SiO₂, PKA on the O sublattice, α-quartz form, 0 K, 180-atom system, knock-on in the [0.45 0.55 -1 -0.62] direction of an atom with 2 bonded Si neighbours, aimed 48° away from one, initial line of flight missing the O site 4.5 Å ahead by 0.6 Å / r2SCAN molecular dynamics / maximum kinetic energy of any atom other than the PKA at a recoil energy of 11.9 eV 1.3 eV / maximum kinetic energy of any atom other than the PKA at a recoil energy of 14.3 eV 1.5 eV / maximum kinetic energy of any atom other than the PKA at a recoil energy of 17.2 eV 1.9 eV / maximum kinetic energy of any atom other than the PKA at a recoil energy of 20.6 eV 2.3 eV / maximum kinetic energy of any atom other than the PKA at a recoil energy of 22.6 eV 2.4 eV / maximum kinetic energy of any atom other than the PKA at a recoil energy of 24.8 eV 3.7 eV